We ran DFT-r2SCAN on an O atom (bonded to 1 Ga and 3 Zn; 3.85 Å from the defect) at an O vacancy holding two H (charge +2; as one H on metal and a hydroxyl; the missing O was bonded to 2 In and 1 Ga; nearest metals Ga at 1.7 Å, In at 2.0 Å, In at 2.4 Å, Ga at 3.3 Å and Zn at 3.8 Å) in a-InGaZnO4 (low density, 4.75 g/cc) (remark: not checked against measurements; a learned potential made the glass; without the cell's charged background, about 0.2 eV higher per unit of positive charge; with the core hole its sign may differ) and found that its O 1s binding energy shift in the initial-state approximation, relative to the O mean in the pristine film is 0.37 eV and its O 1s binding energy shift in the initial-state approximation, relative to the same atom without the defect is 0.22 eV.